| formula | symmetry | system | theory | result | experiment |
|---|---|---|---|---|---|
| cobalt boride CoB | Pnma | - | DFT-PBE | magnetic moment 0.00 μB/atom | - |
| GdTaRu₂ intermetallic | Fm3̄m | - | DFT-r2SCAN | density 12.85 g/cm³; energy above competing phases 34 meV/atom; cohesive energy 6.41 eV/atom; states at Fermi level 0.21 per eV per atom | - |
| BaSi5PN9 | Cm | - | G0W0 with the Bethe-Salpeter equation (from r²SCAN) | energy of the lowest direct exciton by G0W0 and the Bethe-Salpeter equation 5.76 eV; calculated binding energy of the exciton that the optical gap counts 0.53 eV | - |
| Zr₆CdPb intermetallic | P6̄m2 | - | DFT-r2SCAN | formation energy -0.15 eV/atom | - |
| K2Mo3Se7 | P321 | - | the learned potential PET-MAD, at its own relaxed structure and not DFT's | volume, as a learned potential alone relaxes it 27.40 Å³ per atom; formation energy, as a learned potential alone relaxes it -0.855 eV per atom; energy above rivals, as a learned potential alone relaxes it 40 meV per atom | - |
| VTcOsP | I-4 | - | DFT-r2SCAN | density 11.70 g/cm³; cohesive energy 6.04 eV/atom; states at Fermi level 0.741 per eV per atom | - |
| magnesium iron tin oxide MgFeSn₂O₆ | P1 | - | r²SCAN+U | volume 11.5 Å³/atom | - |
| cesium cobalt vanadium chloride Cs₂CoVCl₆ | Pmma | - | DFT-r2SCAN | magnetic moment 0.00 μB/atom | - |
| rubidium silver bromide RbAgBr₃ | P2₁/c | - | DFT-HSE06 | calculated least direct gap 1.21 eV | - |
| MnPd3O4 | Cmmm | - | r²SCAN+U | volume 12.7 Å³/atom | - |
| Ce₃Cu₃Ge₂Si | P6̄2m | - | DFT-r2SCAN | formation energy -0.65 eV/atom | - |
| cesium lanthanum gold antimonide CsLaAuSb | R3m | - | r²SCAN+rVV10 | density 6.05 g/cm³; cohesive energy 3.60 eV/atom | - |
| Na3AgBi2O6 | C2 | - | DFT-r2SCAN | cohesive energy 3.59 eV/atom | - |
| manganese nickel aluminum silicide Mn₂Ni₄AlSi | P4/mmm | - | DFT-r2SCAN | formation energy -0.48 eV/atom | - |
| Cu2HgS2 | C2 | - | DFT-r2SCAN | volume 19.7 Å³/atom | - |
| α-OsP₄ | P2₁/c | - | DFT-HSE06 | calculated least direct gap 1.72 eV | OsP4 (h, triclinic, P-1): band gap 0.6 eV (powder, 450 to 500 K, thermal gap, twice the resistivity activation energy, resistivity vs temperature) |
| Hf₃GeO₈ | P2 | - | DFT-PBE | calculated least direct gap 3.69 eV | - |
| cesium tin bismuth arsenide Cs₂SnBiAs | Ima2 | - | DFT-r2SCAN | density 4.84 g/cm³; cohesive energy 2.45 eV/atom | - |
| CrIr₃ intermetallic | Pm3̄m | treated as non-magnetic | DFT-PBE | shear modulus 226 GPa; Young's modulus 552 GPa | - |
| CaZn2N2 | P63/mmc | - | DFT-r2SCAN | magnetic moment 0.00 μB/atom | - |
| monoclinic Ag₃VO₄ | - | - | DFT-r2SCAN | formation energy -1.26 eV/atom | - |
| FeCo₃ intermetallic | P6₃/mmc | - | DFT-r2SCAN | volume 11.0 Å³/atom | - |
| Hg₃Re₂O₈S₂ | R3̄m | - | DFT-HSE06 | calculated least direct gap 4.87 eV; calculated band gap with spin-orbit coupling 4.83 eV; density 5.65 g/cm³; energy above competing phases -20 meV/atom | - |
| sodium arsenide Na₃As | Fm3̄m | - | HSEsol | magnetic moment 0.00 μB/atom | - |